DFT results

Q: What does r2SCAN+DMFT at 600 K with a fixed double counting give for Fe₃AlSi₂ (space group No. 123) (remark: with mostly assumed scattering)?
A: The DMFT electronic thermal conductivity κe at 600 K is 50.6 W m⁻¹ K⁻¹.